Computed values

- amorphous SiO2 with 4.1 OH/nm², reaction O-H* + Ru(tmm)(CO)3 → O-Ru(CO)3(tmm·H)* (Ru(tmm)(CO)3 = tricarbonyl(trimethylenemethane)ruthenium) at a full inhibitor layer of benzotriazole (bound by benzotriazole + OH* → C6H4N3* + H2O; 2.1 per nm²), 1.45 nm² cell, gas at 10 Pa: transition-state theory on ωB97M-V//r2SCAN+rVV10 (remark: not checked against measurements; one patch of a glass that a learned potential made; the product can fall back, so it assumes a further step that takes 1 s; the slab has a lower form; with estimated vibrations) log10 of the net rate per site in s⁻¹, ignoring competing reactions (150 °C) -8.3, log10 of the net rate per site in s⁻¹, ignoring competing reactions (250 °C) -7.1, log10 of the net rate per site in s⁻¹, ignoring competing reactions (350 °C) -7.5
- NH2/NH-terminated amorphous Si3N4 (4.3 NH2/nm², 4.3 NH/nm²), reaction N-H* + MoCl5 → N-MoCl4* + HCl at a full inhibitor layer of benzenethiol (bound by PhSH + NH2* → C6H5S* + NH3; 3.4 per nm²), less one molecule per cell,, 1.16 nm² cell, gas at 10 Pa: transition-state theory on r2SCAN+rVV10 (remark: not checked against measurements; from a constrained structure, not a true saddle; its edge-sharing tetrahedra may be unusually reactive; one patch of a glass that a learned potential made; the slab has a lower form; with estimated vibrations) log10 of the net rate per site in s⁻¹, ignoring competing reactions (250 °C) 4.1, log10 of the net rate per site in s⁻¹, ignoring competing reactions (400 °C) 3.5, log10 of the net rate per site in s⁻¹, ignoring competing reactions (550 °C) 2.6
- bare Ru(0001), reaction Ru(tmm)(CO)3 → Ru(tmm)(CO)2* + CO* (Ru(tmm)(CO)3 = tricarbonyl(trimethylenemethane)ruthenium) at a full inhibitor layer of trichloro(propyl)silane (bound by Si(nPr)Cl3 → SiC3H7Cl* + 2 Cl*; 1.3 per nm²), 1.57 nm² cell, gas at 10 Pa: transition-state theory on r2SCAN+rVV10 (remark: not checked against measurements; a higher saddle may lie on the way; the inhibitors move aside, over an unknown barrier; with estimated vibrations) log10 of the net rate per site in s⁻¹, ignoring competing reactions (150 °C) 4.2, log10 of the net rate per site in s⁻¹, ignoring competing reactions (250 °C) 4.2, log10 of the net rate per site in s⁻¹, ignoring competing reactions (350 °C) 4.1
- Mo(110) (clean surface), reaction SiMe3(NHSiMe3) → SiMe3* + NHSiMe3* (SiMe3(NHSiMe3) = hexamethyldisilazane), 1.12 nm² cell, gas at 10 Pa: transition-state theory on optB88-vdW//r2SCAN+rVV10 (remark: r2SCAN+rVV10 missed its lab check on sticking probabilities; crowded by its periodic images; from a constrained structure, not a true saddle; the product can fall back, so it assumes a further step that takes 1 s; with estimated vibrations) log10 of the net rate per site in s⁻¹, ignoring competing reactions (150 °C) 4.3, log10 of the net rate per site in s⁻¹, ignoring competing reactions (250 °C) 4.2, log10 of the net rate per site in s⁻¹, ignoring competing reactions (350 °C) 2.3, log10 of the net rate per site in s⁻¹, ignoring competing reactions (450 °C) 0.0
- amorphous Al2O3 with 7.2 OH/nm², reaction SiMe3Cl → SiMe3* + Cl* (SiMe3Cl = chlorotrimethylsilane), 1.11 nm² cell, gas at 10 Pa: transition-state theory on r2SCAN+rVV10 (remark: this method missed its lab check on sticking probabilities; one patch of a glass that a learned potential made; the product can fall back, so it assumes a further step that takes 1 s; the slab has a lower form; with estimated vibrations) log10 of the net rate per site in s⁻¹, ignoring competing reactions (150 °C) -9.5, log10 of the net rate per site in s⁻¹, ignoring competing reactions (250 °C) -10.4, log10 of the net rate per site in s⁻¹, ignoring competing reactions (350 °C) -11.1, log10 of the net rate per site in s⁻¹, ignoring competing reactions (450 °C) -11.5
- clean (100) surface of TiN, reaction Ru(tmm)(CO)3 → Ru(tmm)(CO)2* + CO* (Ru(tmm)(CO)3 = tricarbonyl(trimethylenemethane)ruthenium) at a full inhibitor layer of ethanol (bound by EtOH → C2H5O* + ½ H2; 6.7 per nm²), 1.78 nm² cell, gas at 10 Pa: transition-state theory on rev-vdW-DF2//r2SCAN+rVV10 (remark: not checked against measurements; its electronic state is in doubt; the product can fall back, so it assumes a further step that takes 1 s; with estimated vibrations) log10 of the net rate per site in s⁻¹, ignoring competing reactions (150 °C) -28.2, log10 of the net rate per site in s⁻¹, ignoring competing reactions (250 °C) -23.8, log10 of the net rate per site in s⁻¹, ignoring competing reactions (350 °C) -22.0
- Cu(111) (clean surface), reaction RuCp2 → C10H9Ru* + H* (by C-H scission; RuCp2 = bis(cyclopentadienyl)ruthenium) at a full inhibitor layer of pyridine (bound by pyridine → C5H4N* + ½ H2; 4.7 per nm²), less one molecule per cell,, 1.48 nm² cell, gas at 10 Pa: transition-state theory on optB88-vdW//r2SCAN+rVV10 (remark: not checked against measurements; assumes that the H is carried off; with estimated vibrations) log10 of the net rate per site in s⁻¹, ignoring competing reactions (150 °C) -14.0, log10 of the net rate per site in s⁻¹, ignoring competing reactions (250 °C) -11.3, log10 of the net rate per site in s⁻¹, ignoring competing reactions (350 °C) -9.4
- wurtzite-structure (B4) CoO(0001) with 5.7 bridging OH per nm², standing in for the native oxide of cobalt, reaction [C2H3O2]* + HfCl4 → Cl* + [C2H3O2]HfCl3* at a full inhibitor layer of acetic acid (bound by AcOH + OH* → C2H3O2* + H2O; 5.7 per nm²), 1.40 nm² cell, gas at 10 Pa: transition-state theory on HSE06-D3(BJ)//r2SCAN+rVV10 (remark: not checked against measurements; a higher saddle may lie on the way; an unconfirmed saddle; in the adsorbed product the ligand only bridges to the surface; the product can fall back, so it assumes a further step that takes 1 s; with estimated vibrations) log10 of the net rate per site in s⁻¹, ignoring competing reactions (150 °C) 3.0, log10 of the net rate per site in s⁻¹, ignoring competing reactions (250 °C) 1.3, log10 of the net rate per site in s⁻¹, ignoring competing reactions (350 °C) -0.9
- amorphous HfO2 with 6.7 OH/nm², reaction O-[C3H9Si]* + HfCp2Me2 → O-Hf(C5H5)2Me* + [C3H9Si]Me (HfCp2Me2 = bis(cyclopentadienyl)dimethylhafnium) at a full inhibitor layer of (dimethylamino)trimethylsilane (bound by SiMe3(NMe2) + H* → SiC3H9* + C2H7N; 2.5 per nm²), 1.19 nm² cell, gas at 10 Pa: transition-state theory on ωB97M-V//r2SCAN+rVV10 (remark: not checked against measurements; from a constrained structure, not a true saddle; one patch of a glass that a learned potential made; the final products' energy is unknown; with estimated vibrations) log10 of the net rate per site in s⁻¹, ignoring competing reactions (150 °C) -37.7, log10 of the net rate per site in s⁻¹, ignoring competing reactions (250 °C) -31.0, log10 of the net rate per site in s⁻¹, ignoring competing reactions (350 °C) -26.4
- W(110) (clean surface), reaction Hf(NMe2)4 → C8H23HfN4* + H* (by C-H scission; Hf(NMe2)4 = tetrakis(dimethylamido)hafnium) at a full inhibitor layer of butylphosphonic acid (bound by BuPO3H2 → PC4H10O3* + ½ H2; 5.4 per nm²), 1.48 nm² cell, gas at 10 Pa: transition-state theory on r2SCAN+rVV10 (remark: not checked against measurements; a structure isn't fully relaxed; from a constrained structure, not a true saddle; the final products' energy is unknown; with estimated vibrations) log10 of the net rate per site in s⁻¹, ignoring competing reactions (150 °C) -95.0, log10 of the net rate per site in s⁻¹, ignoring competing reactions (250 °C) -78.2, log10 of the net rate per site in s⁻¹, ignoring competing reactions (350 °C) -66.7
- amorphous Ta2O5 with 4.7 OH/nm², reaction [C4H9S]* + Hf(NMe2)4 → NMe2* + [C4H9S]Hf(NMe2)3 (Hf(NMe2)4 = tetrakis(dimethylamido)hafnium) at a full inhibitor layer of butanethiol (bound by BuSH + OH* → C4H9S* + H2O; 3.1 per nm²), 1.27 nm² cell, gas at 10 Pa: transition-state theory on HSE06-D3(BJ)//r2SCAN+rVV10 (remark: not checked against measurements; no saddle was found; one patch of a glass that a learned potential made; the adsorbed product is only the whole precursor, with a bridging ligand; the products lie above the transition state; the slab has a lower form; with estimated vibrations) log10 of the net rate per site in s⁻¹, ignoring competing reactions (150 °C) 3.6, log10 of the net rate per site in s⁻¹, ignoring competing reactions (250 °C) 3.5, log10 of the net rate per site in s⁻¹, ignoring competing reactions (350 °C) 3.4
- bare Pt(111), reaction Hf(NMe2)4 → Hf(NMe2)3* + NMe2* (Hf(NMe2)4 = tetrakis(dimethylamido)hafnium) at a full inhibitor layer of trimethoxy(propyl)silane (bound by Si(nPr)(OMe)3 → SiC6H15O3* + ½ H2; 1.8 per nm²), 1.67 nm² cell, gas at 10 Pa: transition-state theory on optB88-vdW//r2SCAN+rVV10 (remark: not checked against measurements; an unconfirmed saddle; the product can fall back, so it assumes a further step that takes 1 s; with estimated vibrations) log10 of the net rate per site in s⁻¹, ignoring competing reactions (150 °C) -11.3, log10 of the net rate per site in s⁻¹, ignoring competing reactions (250 °C) -12.6, log10 of the net rate per site in s⁻¹, ignoring competing reactions (350 °C) -13.5